{"compound": "LuCoIrGe2", "space_group": "I-4m2", "method": "DFT (LDA)", "electronic density of states near the Fermi level (within about 0.2 eV) [states/eV per atom]": 0.451}
{"compound": "Zr4InAl", "space_group": "P-6m2", "method": "TM", "electronic density of states near the Fermi level (within about 0.2 eV) [states/eV per atom]": 1.007}
{"compound": "SnGe", "space_group": "P-3m1", "method": "LDA (VWN)", "electronic density of states near the Fermi level (within about 0.2 eV) [states/eV per atom]": 0.240, "⟨vF⟩ [10⁵ m/s]": 4.336}
{"compound": "ZnHf4InC2", "space_group": "P-6m2", "method": "hybrid DFT (HSE06)", "electronic density of states near the Fermi level (within about 0.2 eV) [states/eV per atom]": 0.357}
{"compound": "Ta2MnRu", "space_group": "Fm-3m", "method": "DFT (PBEsol)", "electronic density of states near the Fermi level (within about 0.2 eV) [states/eV per atom]": 1.013, "⟨vF⟩ [10⁵ m/s]": 2.958, "arithmetic mean of the Voigt and Reuss shear moduli [GPa]": 80.76, "Young's modulus (Voigt–Reuss–Hill average) [GPa]": 220.1, "elastic stiffness coefficient c11 [GPa]": 362.2, "elastic stiffness coefficient c12 [GPa]": 218.6}
{"compound": "ScCdNi4", "space_group": "F-43m", "method": "optB88-vdW", "electronic density of states near the Fermi level (within about 0.2 eV) [states/eV per atom]": 0.667}
{"compound": "SrMgAl4", "space_group": "P6/mmm", "system": "+2% uniaxial strain along [11-20], other dimensions held", "method": "hybrid DFT (HSE06)", "electronic density of states near the Fermi level (within about 0.2 eV) [states/eV per atom]": 0.401}
{"compound": "B19′ NiTi", "method": "DFT (LDA)", "electronic density of states near the Fermi level (within about 0.2 eV) [states/eV per atom]": 0.761, "⟨vF⟩ [10⁵ m/s]": 1.962}